{"formula": "trigonal Nb₂Mo₂SSe₇", "sg": "#156", "case": "uniaxial strain ∥ [11̄00]: +1.6%", "xc": "PBE+D3(BJ)", "density of states within about 0.4 eV of the Fermi level [states/eV per atom]": 0.383, "energy relative to the unstrained cell [meV/atom]": 2.290, "uniaxial stress, positive in tension [GPa]": 2.390}
{"formula": "chalcopyrite magnesium germanium arsenide", "case": "at the lattice parameters of MgSiAs₂", "xc": "MACE-MPA-0 (machine-learned potential)", "shear modulus (Hill average) [GPa]": 17.42, "Young's modulus (Hill average) [GPa]": 48.27, "elastic constant C11 [GPa]": 100.6, "elastic constant C12 [GPa]": 74.13, "elastic constant C13 [GPa]": 66.08, "elastic constant C33 [GPa]": 64.99}
{"formula": "SnC7", "sg": "P-43m", "xc": "GGA-PBE", "remark": "without LO-TO splitting", "highest zone-center phonon [cm-1]": 1153}
{"formula": "monoclinic Si₂GeO₆", "sg": "#5", "case": "(010) in-plane biaxial strain of -0.8%", "xc": "rigid-ion Morse (force field)", "volume [Å³/atom]": 13.5}
{"formula": "HfVO4", "sg": "Cmmm", "case": "-1.5% uniaxial strain along [001]", "xc": "r²SCAN", "magnetic moment [μB/atom]": 0.17}
{"formula": "tetragonal RbLiGe₂Cl₆", "sg": "#123", "case": "3 GPa", "xc": "BLYP", "hole mass (harmonic mean over directions) [m_e]": 0.053}
{"formula": "monoclinic MgHgSe₂", "sg": "#6", "xc": "GGA-PBEsol", "shortest distance from Mg to its first shell of neighbours [Å]": 2.569, "longest distance from Mg to its first shell of neighbours [Å]": 2.578}
{"formula": "tetragonal K₂BaV₄O₁₂", "sg": "#82", "xc": "PBE+U", "lattice constant a [Å]": 8.136, "lattice constant c [Å]": 10.72}